Calculated properties

Compound	System	Method	Remark	Closest bonding distance of adsorbate O to surface Hf [Å]	Closest bonding distance of adsorbate Hf to surface O [Å]	Shortest O-H···O hydrogen bond length, from surface H to acceptor O [Å]	Maximum change in Hf–O bond length upon adsorption [Å]	Maximum change in C–O bond length upon adsorption [Å]
Hf(OMe)4 adsorbed on amorphous HfO2 with 6.7 OH per nm²	not dissociated, surface concentration 0.84E14 cm-2	r2SCAN+rVV10	one small patch, and a learned potential made the glass	2.19	2.18	1.74	0.300	0.024